Computed values

| crystal | space group | theory | remark | result |
|---|---|---|---|---|
| Au(111) [Fm-3m]/Li3Sb(100) [Fm-3m] interface, fit 4 | - | r2SCAN+rVV10 | - | d_min (film–substrate) 2.55 angstrom; dipole potential step across the interface 2.57 eV |
| Ti7SnO | P3m1 | DFT-r2SCAN | - | mean atomic volume 15.9 A^3/atom |
| BaMg2Sb2(0001) [P-3m1] covered by CdTe(111)B [F-43m] | - | r2SCAN+rVV10 with HSE06 band edges | - | hole barrier from the film into the substrate -0.458 eV; electron barrier from the substrate into the film -0.333 eV |
| YAlO3(001) [Pnma]/MgTiO3(10-14) [R-3] interface, fit 2 | - | r2SCAN+rVV10 | - | separation work 2.41 J/m^2; d_min (film–substrate) 1.91 angstrom; dipole potential step across the interface -0.265 eV |
| CuCl(110) [F-43m] covered by ZnO(11-20) [P6_3mc] | - | r2SCAN+rVV10 with HSE06 band edges | - | hole barrier from the film into the substrate -1.59 eV; electron barrier from the substrate into the film -1.43 eV |
| Pt3Ge(112) [I4/mcm]/Pb2O3(100) [P2_1/c] interface | - | r2SCAN+rVV10 | - | d_min (film–substrate) 1.76 angstrom; dipole potential step across the interface 0.636 eV |
| CdSe(110) [F-43m]/CuI(110) [F-43m] interface | - | r2SCAN+rVV10 | - | separation work 0.734 J/m^2; d_min (film–substrate) 2.35 angstrom; dipole potential step across the interface 0.0986 eV |
| Bi2Te2S(0001) [R-3m] covered by WS2(0001) [P6_3/mmc] | - | r2SCAN+rVV10 with HSE06 band edges | - | hole barrier from the film into the substrate -0.151 eV; electron barrier from the substrate into the film 1.12 eV |
| DyNi2Si | R-3m | DFT-r2SCAN | - | bulk modulus B 126 GPa |
| Al0.625Ga0.375As0.875Sb0.125/MgS on GaAs(110) | - | HSE06 + SOC | this method failed a lab check: barrier for electrons | electron barrier from the first layer into the second layer 0.119 eV |
| CuInP2Se6 (2L) | - | r2SCAN+rVV10 | - | out-of-plane interlayer force constant per unit area 54.2 GPa/nm; interlayer shear force constant per unit area 16.1 GPa/nm; interlayer gap d_gap (nucleus to nucleus) 3.25 angstrom |
| CaCu2O4 | I41/a | DFT-r2SCAN | - | mean atomic volume 10.9 A^3/atom |
| SrSe(100) [Fm-3m]/ZrO2(111) [Fm-3m] interface | - | r2SCAN+rVV10 | - | separation work 0.590 J/m^2; d_min (film–substrate) 2.55 angstrom; dipole potential step across the interface -0.671 eV |
| TaAs(103) [I4_1md]/ZnS(110) [F-43m] interface, fit 2 | - | r2SCAN+rVV10 with HSE06 band edges | this method failed a lab check: a barrier's change between two metals on one substrate | Schottky barrier Φ_n 1.48 eV; Schottky barrier Φ_p 1.92 eV |
| CaF2(110) [Fm-3m]/La2Hf2O7(110) [Fd-3m] interface | - | r2SCAN+rVV10 | - | separation work 1.10 J/m^2; d_min (film–substrate) 2.25 angstrom; dipole potential step across the interface -0.263 eV |
| I4mm Pb2ZrTiO6(110) [perovskite (100)] on P-3m1 BaMg2Bi2(0001) | - | r2SCAN+rVV10 with HSE06 band edges | - | hole barrier from the film into the substrate -3.31 eV |